| crystal | space group | system | theory | remark | result |
|---|---|---|---|---|---|
| MoLa2O6 | I41/acd, no. 142 | substitutional P impurity at the O site (4-fold site), 1-in-24 replacement | r2SCAN+rVV10 | - | net spin moment of the cell 1 μB; largest spin moment on one atom 0.200 μB |
| AuCr2Se4 | Fd-3m, no. 227 | - | r2SCAN | - | formation energy -0.61 eV per atom |
| HfAlC2 | P4/mmm | Zn substituting for Al, 1 in 8 | r2SCAN | - | lattice constant a 3.211 Å; lattice constant c 4.454 Å; mean distance from the doped site to its 6 nearest neighbours 2.334 Å; change in volume per atom 0.635 % |
| YHfIr2 | P4/mmm | (110) surface, 6.8 Å film | r2SCAN | - | work function 3.96 eV |
| AlNiRuNb | F-43m, no. 216 | (110) face, 8.6 Å thick layer | r2SCAN | - | mean distance to the nearest neighbour 2.539 Å; distance between the film's outermost nuclei 6.530 Å; shortest distance between two atoms 2.463 Å |
| ZnPd6Ta | P4/mmm, no. 123 | - | AM05 | - | density of states within about 0.4 eV of the Fermi level 0.499 states/eV per atom |
| SnSi2Ge3 | C2/m, no. 12 | - | SevenNet-0 (machine-learned potential) | - | elastic Debye temperature 224.2 K |
| Pd2BaP4 | I4/mmm, no. 139 | (100) face, 10.2 Å thick layer | r2SCAN-L | - | density of states within about 0.2 eV of the Fermi level 0.187 states/eV per atom |
| In3AlSc4Y2N10 | C2, no. 5 | - | PBEsol | - | formation energy -1.24 eV per atom |
| Ga2V6C | I4/mmm, no. 139 | (101) face, 8.8 Å thick layer | PBEsol | - | work function 4.35 eV |
| ZrAuZn4 | P6/mmm | neutral Zn-on-Zr antisite, 36-atom cell, from the pure elements | PBEsol | - | formation energy 1.98 eV |
| Pt3SnS2Se6 | - | neutral Se vacancy (site 2 of 6) in a sheet, 36-atom cell, μ_i = μ_i(pure element) | LDA | doubtful: it includes the strain energy of another functional's geometry | formation energy 2.11 eV |